Simulation summary

* I2InTl [R-3m, no. 166]: HSE06+D3 total magnetic moment per atom 0.00 μB/atom
* Li3AgCr2O8 [P-1]: DFT (r2SCAN) total magnetic moment per atom 0.00 μB/atom
* O4SbSm [P21/c, no. 14]: DFT (r2SCAN) (remark: 4f moments left out) total magnetic moment per atom 0.00 μB/atom
* BiLaO2Te [Cmcm, no. 63]: r2SCAN+rVV10 total magnetic moment per atom 0.00 μB/atom
* PdS3SeZr2 [Pm, no. 6]: DFT (r2SCAN) total magnetic moment per atom 0.00 μB/atom
* CoMgSi [P4/nmm, no. 129]: DFT (r2SCAN) total magnetic moment per atom 0.00 μB/atom
* BaBr2 [P4/n, no. 85]: r2SCAN+rVV10 total magnetic moment per atom 0.00 μB/atom
* CaP2S6Sn [P21, no. 4]: r2SCAN+rVV10 total magnetic moment per atom 0.00 μB/atom
* Hf2NiRh5 [P4/mmm, no. 123]: DFT (r2SCAN) total magnetic moment per atom 0.00 μB/atom
* Th(SO4)2 [P4/nnc]: DFT (r2SCAN) total magnetic moment per atom 0.00 μB/atom
* CaNb2O11P2 [C2/c, no. 15]: DFT (r2SCAN) total magnetic moment per atom 0.00 μB/atom
* GeRb2Se4Zn [P21, no. 4]: r2SCAN+rVV10 total magnetic moment per atom 0.00 μB/atom